BSG (Si30B8O72, B:Si = 4:15), one NH3 molecule by r2SCAN+rVV10 (remark: not checked against measurements; the glass is a bond-switching model) → binding energy at the deepest site in the host (free gas as zero, negative if bound, median across 5 cells) -1.07 eV, dissolution energy at the most favorable site including zero-point energy (referenced to the free gas, negative for binding, median across 5 cells) -0.88 eV